DFT results

VMnFeSi (F-43m, No. 216)
functional: r²SCAN
theoretical density: 7.25 g/cc
E_hull (compound itself excluded from the hull): -29 meV atom⁻¹
crystal binding energy relative to isolated atoms: 4.72 eV per atom

LaWB4 (Cmmm, No. 65)
functional: r²SCAN
theoretical density: 8.73 g/cc
E_hull (compound itself excluded from the hull): 37 meV atom⁻¹
crystal binding energy relative to isolated atoms: 6.59 eV per atom
Fermi-level density of states: 0.03 per eV per atom

Bi2O2Te (I4/mmm)
functional: r²SCAN
theoretical density: 9.43 g/cc
E_hull (compound itself excluded from the hull): -7 meV atom⁻¹
crystal binding energy relative to isolated atoms: 3.46 eV per atom

KCoO2 (P4/nmm, No. 129)
functional: r²SCAN+U+rVV10
theoretical density: 3.84 g/cc
E_hull (compound itself excluded from the hull): -27 meV atom⁻¹
measured: density = 3.65 g/cm³ (tetragonal, powder, directly measured, not X-ray density)

Sr6Mn5O16 (Cmce)
functional: r²SCAN+U
theoretical density: 5.15 g/cc
E_hull (compound itself excluded from the hull): 13 meV atom⁻¹

NiIr2Sn3 (P-6m2, No. 187)
functional: r²SCAN
theoretical density: 12.43 g/cc
E_hull (compound itself excluded from the hull): 210 meV atom⁻¹
crystal binding energy relative to isolated atoms: 4.83 eV per atom
Fermi-level density of states: 0.51 per eV per atom

CaCoO2 (R-3m, No. 166)
functional: r²SCAN
theoretical density: 4.79 g/cc
E_hull (compound itself excluded from the hull): 112 meV atom⁻¹
crystal binding energy relative to isolated atoms: 5.22 eV per atom

spinel zinc cobaltite
functional: r²SCAN
theoretical density: 6.27 g/cc
E_hull (compound itself excluded from the hull): -58 meV atom⁻¹
crystal binding energy relative to isolated atoms: 4.68 eV per atom

Mg2NiCu3 (R-3m)
functional: r²SCAN
theoretical density: 6.04 g/cc
E_hull (compound itself excluded from the hull): -1 meV atom⁻¹
crystal binding energy relative to isolated atoms: 3.43 eV per atom
Fermi-level density of states: 0.32 per eV per atom

silver indium telluride (R3m, No. 160)
functional: r²SCAN
theoretical density: 5.77 g/cc
E_hull (compound itself excluded from the hull): 64 meV atom⁻¹
Fermi-level density of states: 0.14 per eV per atom
measured: AgInTe2 (chalcopyrite, I-42d): density = 6.12 g/cm³ (X-ray)

Cd3Sb2O8 (C2/m, No. 12)
functional: r²SCAN
theoretical density: 6.61 g/cc
E_hull (compound itself excluded from the hull): 57 meV atom⁻¹
crystal binding energy relative to isolated atoms: 3.83 eV per atom

Ti2NbRe (Fm-3m, No. 225)
functional: r²SCAN
theoretical density: 9.67 g/cc
E_hull (compound itself excluded from the hull): 129 meV atom⁻¹
crystal binding energy relative to isolated atoms: 5.97 eV per atom
Fermi-level density of states: 1.36 per eV per atom

BaCuOSe (Cmme, No. 67)
functional: r²SCAN
theoretical density: 5.62 g/cc
E_hull (compound itself excluded from the hull): 257 meV atom⁻¹
crystal binding energy relative to isolated atoms: 4.22 eV per atom
Fermi-level density of states: 0.59 per eV per atom

Ca2FeMo3O12 (I4_1/a, No. 88)
functional: r²SCAN
theoretical density: 4.64 g/cc
E_hull (compound itself excluded from the hull): 48 meV atom⁻¹
crystal binding energy relative to isolated atoms: 5.76 eV per atom

LiBiS2 (Pnma, No. 62)
functional: r²SCAN
theoretical density: 4.90 g/cc
E_hull (compound itself excluded from the hull): 12 meV atom⁻¹
crystal binding energy relative to isolated atoms: 3.28 eV per atom

Ti12Ir3Si (Fm-3, No. 202)
functional: PBEsol
theoretical density: 8.06 g/cc
E_hull (compound itself excluded from the hull): -4 meV atom⁻¹
Fermi-level density of states: 1.37 per eV per atom

Na2Si2O5 (P21)
functional: r²SCAN
theoretical density: 2.47 g/cc
E_hull (compound itself excluded from the hull): 9 meV atom⁻¹
crystal binding energy relative to isolated atoms: 5.57 eV per atom
measured: Na2Si2O5 (phase not stated): density = 2.496 g/cm³

K3BSe3 (P6_3/m, No. 176)
functional: r²SCAN
theoretical density: 2.59 g/cc
E_hull (compound itself excluded from the hull): 45 meV atom⁻¹
crystal binding energy relative to isolated atoms: 3.37 eV per atom

zirconium nitride (P-3m1, No. 164)
functional: r²SCAN+rVV10
theoretical density: 7.28 g/cc
E_hull (compound itself excluded from the hull): 46 meV atom⁻¹
crystal binding energy relative to isolated atoms: 7.38 eV per atom
Fermi-level density of states: 0.27 per eV per atom
measured: ZrN (NaCl type, Fm-3m): cohesive energy = 7.52 eV per atom; ZrN (fcc, Fm-3m): density = 7.32 g/cm³

CrTi2V2O8 (P1, No. 1)
functional: r²SCAN+U
theoretical density: 4.67 g/cc
E_hull (compound itself excluded from the hull): 27 meV atom⁻¹

8H-silicon carbide
functional: r²SCAN
theoretical density: 3.22 g/cc
E_hull (compound itself excluded from the hull): -300 meV atom⁻¹
crystal binding energy relative to isolated atoms: 6.44 eV per atom
measured: SiC (4-layer polytype, P63mc): density = 3.21 g/cm³ (ceramic, sintered, mixed 4H/6H, powder with 0.6 wt% O); SiC (phase not stated): cohesive energy = 1185 kJ/mol

BeScAlTiO6 (Pna2_1, No. 33)
functional: r²SCAN
theoretical density: 3.84 g/cc
E_hull (compound itself excluded from the hull): 80 meV atom⁻¹
crystal binding energy relative to isolated atoms: 6.63 eV per atom

Pd2Au2H (I4/mmm, No. 139)
functional: r²SCAN
theoretical density: 15.02 g/cc
crystal binding energy relative to isolated atoms: 3.53 eV per atom
Fermi-level density of states: 0.332 per eV per atom

HfZrPt2Ge2 (P-4m2)
functional: r²SCAN
theoretical density: 11.47 g/cc
E_hull (compound itself excluded from the hull): 0 meV atom⁻¹
crystal binding energy relative to isolated atoms: 6.29 eV per atom